compound & symmetry & case & method & remark & result \\
\hline
orthorhombic HfO$_2$ (hafnium oxide) & #29 & F on the O site neighboring La on the Hf site, most stable configuration of each charge state & DD-r2SCAN & not checked against measurements & relaxation volume (charge 0) 13.6 Å³; slope of the formation energy with tensile biaxial strain in the (001) plane (charge 0) -272 meV/%; slope of the formation energy with tensile strain under uniaxial stress along [100] (charge 0) -83 meV/% \\
zinc-blende indium phosphide & #216 & Sn on the In site neighboring a H interstitial defect, most stable configuration of each charge state & DD-r2SCAN & the pair may not be bound & relaxation volume (charge +2, Fermi level at the valence band top) 16.7 Å³; relaxation volume (charge +2, Fermi level at the conduction band bottom) 44.8 Å³; slope of the formation energy with tensile biaxial strain in the (001) plane (charge +2, Fermi level at the valence band top, minimum over orientations) -81 meV/%; slope of the formation energy with tensile biaxial strain in the (001) plane (charge +2, Fermi level at the valence band top, maximum over orientations) -61 meV/%; slope of the formation energy with tensile strain under uniaxial stress along [110] (charge +2, Fermi level at the valence band top, minimum over orientations) -56 meV/%; slope of the formation energy with tensile strain under uniaxial stress along [110] (charge +2, Fermi level at the valence band top, maximum over orientations) -23 meV/% \\
zinc-blende gallium phosphide & #216 & Si on the Ga site neighboring Si on the Ga site, most stable configuration of each charge state & DD-r2SCAN & not checked against measurements & relaxation volume (charge +1, Fermi level at the valence band top) -5.8 Å³; relaxation volume (charge +1, Fermi level at the conduction band bottom) -8.6 Å³; slope of the formation energy with tensile biaxial strain in the (001) plane (charge +1, Fermi level at the valence band top, minimum over orientations) -52 meV/%; slope of the formation energy with tensile biaxial strain in the (001) plane (charge +1, Fermi level at the valence band top, maximum over orientations) 82 meV/%; slope of the formation energy with tensile strain under uniaxial stress along [110] (charge +1, Fermi level at the valence band top, minimum over orientations) -93 meV/%; slope of the formation energy with tensile strain under uniaxial stress along [110] (charge +1, Fermi level at the valence band top, maximum over orientations) 41 meV/% \\
wurtzite gallium nitride & - & Ca on the Ga site neighboring Fe on the Ga site, most stable configuration of each charge state & HSEsol & not checked against measurements & relaxation volume (charge +1, Fermi level at the valence band top) 10.7 Å³; relaxation volume (charge +1, Fermi level at the conduction band bottom) 16.6 Å³; slope of the formation energy with tensile biaxial strain in the (001) plane (charge +1, Fermi level at the valence band top) -295 meV/%; slope of the formation energy with tensile strain under uniaxial stress along [100] (charge +1, Fermi level at the valence band top, minimum over orientations) -108 meV/%; slope of the formation energy with tensile strain under uniaxial stress along [100] (charge +1, Fermi level at the valence band top, maximum over orientations) -95 meV/% \\